r2SCAN ΔSCF predicts that an O atom (neighbours Ga at 1.87 Å (which has 4 O), Ga at 1.91 Å (3 O), In at 2.12 Å (5 O); 3.0 Å from the defect) at an O vacancy (charge 0; the missing O was bonded to 1 In, 1 Ga and 1 Zn; nearest metals Ga at 1.5 Å, Zn at 1.7 Å, In at 2.1 Å, Ga at 2.8 Å and Ga at 3.3 Å) in low-density a-InGaZnO4 model with ρ = 5.53 g·cm⁻³ (remark: not checked against measurements; a learned potential made the glass) has an O 1s XPS binding energy shift vs. the mean over O atoms in the defect-free film of 0.56 eV.